According to DFT (r2SCAN), Pd(In) in bixbyite indium(III) oxide (space group Ia3̄) (on the In site with 6 O neighbours at a mean 2.18 Å, net spin 0 μB at charge +1 and 1 μB at charge 0) (remark: one charge would lose its carrier to a band; the host also self-traps holes; such energies were too low in their lab check) has an Eem for hole capture at q = 0 (vertical, if radiative) of 0.73 eV.

According to HISS, Mg(Si)–B(Si) in 4H-silicon carbide (space group P6₃mc) (on the quasi-cubic site of Si and the quasi-cubic site of Si, net spin 2 μB at charge +1 and 3 μB at charge 0) (remark: the spin is unsure; a lower electronic state was found; such values missed their lab check) has a vertical luminescence energy for conduction-band electron capture, initial defect charge +1 of 0.75 eV and a vertical optical transition energy for hole ionization at q = +1 of 2.93 eV.

At the DFT (r2SCAN) level, Hᵢ–Nb(Hf) in monoclinic hafnia (space group P2₁/c) (net spin 1 μB at charge -1 and 2 μB at charge -2, in a metastable form at charge -1) (remark: the pair isn't bound at some charges; the host also self-traps holes; such energies were too low in their lab check) shows an Eem for hole capture at q = -2 (vertical, if radiative) of 3.09 eV.

At the HISS level, Au(Hf) in HZO (space group Pc) (net spin 1 μB at charge -4 and 0 μB at charge -5, in a metastable form at charge -4) (remark: one charge is never the lowest (negative U); it has rearranged away from the named sites; an unsure charge correction; the host also self-traps holes; such values missed their lab check) shows an Eem for hole capture at q = -5 (vertical, if radiative) of 3.27 eV and a vertical optical transition energy for hole ionization at q = -4 of 5.58 eV.

At the hybrid DFT (HSE06) level, Mn(Ga)–Ge(Ga) in gallium(III) nitride (net spin 3 μB at charge +2 and 4 μB at charge +1) (remark: the pair isn't bound at some charges; such energies were too low in their lab check) shows a vertical luminescence energy for conduction-band electron capture, initial defect charge +2 of 2.05 eV and a vertical optical transition energy for hole ionization at q = +2 of 1.16 eV.